At the GGA-PBEsol level, Na2HgSnSSe3 in Cm, No. 8 shows a volume of 27 Å³ per atom.

According to GGA-PBEsol, Co5AlCu in I4mm (+0.8% biaxial strain in the (001) plane) has a strain normal to the (001) plane of -1.271 %.

According to AM05, CsK2MnSe4 in I-42m, No. 121 (spins 120° spiral) has a largest spin moment on one atom of 1.837 μB and an energy relative to the parallel start of -4.038 meV per Mn atom.

According to MEAM (force field), Mn3FeNi2 in P4/mmm, No. 123 (remark: without LO-TO splitting) has a highest zone-center phonon frequency of 301 cm⁻¹.